Simulation summary

Crystal  Space group  Case  Method  Remark  Result
Al₃As₅Ga₄P₂  R3m  -  r²SCAN  -  hole eff. mass (directional harmonic avg.) 0.231 mₑ
O₈SiSn₃  I4̄2m  -  AM05  doubtful  hole eff. mass (directional harmonic avg.) 2.283 mₑ
C₁₆H₁₆N₂Se₄  P1̄  -  HSE06+D3(BJ)  doubtful  hole eff. mass (directional harmonic avg.) 2.908 mₑ
Ba₃Lu₂O₆  I4/mmm  -  MS0  -  hole eff. mass (directional harmonic avg.) 1.520 mₑ
CMgN₂  R3̄m  -3% uniaxial strain along [0001]  GGA-PBEsol  -  hole eff. mass (directional harmonic avg.) 1.159 mₑ; energy relative to the unstrained structure 10.43 meV atom⁻¹; stress along the uniaxial loading direction (positive for tension) -10.03 GPa
HgS₂TeZn₂  I4̄m2  -  LMBJ  -  hole eff. mass (directional harmonic avg.) 0.365 mₑ
Pb3Hg2SSe4  R3m  -  mTASK  -  hole eff. mass (directional harmonic avg.) 0.525 mₑ
Ge₂S₃Se  Pm  -  N12  doubtful: the gap is so narrow that the bands may be inverted  hole eff. mass (directional harmonic avg.) 0.537 mₑ
Ca₂O₇Ta₂  Fd3̄m  -1% uniaxial strain along [110]  MVS  -  hole eff. mass (directional harmonic avg.) 1.767 mₑ
Cd4ZnSTe4  Cm  -  GLLB-SC  -  hole eff. mass (directional harmonic avg.) 0.220 mₑ
calcite-type InBO3  R-3c  -1% uniaxial strain along [1-100]  GLLB-SC  doubtful  hole eff. mass (directional harmonic avg.) 1.800 mₑ
Al₅PSb₄  R3m  +1% biaxial strain in the (0001) plane  GGA-PBEsol  doubtful: the gap is so narrow that the bands may be inverted  hole eff. mass (directional harmonic avg.) 0.184 mₑ